{"compound": "Ag2Fe4S7", "space_group": "P21, no. 4", "method": "DFT-r2SCAN", "largest atomic moment [μB]": 3.40, "magnetisation [T]": 0.00}
{"compound": "ScIn4N5", "space_group": "F-43m, no. 216", "method": "DFT-r2SCAN", "volume [Å³ per atom]": 20.0}
{"compound": "MoMn2C2", "space_group": "Cmcm, no. 63", "system": "(132)-oriented surface", "method": "DFT-r2SCAN", "remark": "perhaps lowered by a distortion", "surface energy [J/m²]": 1.96}
{"compound": "BaFe6As4O20", "space_group": "Pm, no. 6", "method": "r²SCAN+U", "volume [Å³ per atom]": 15.3}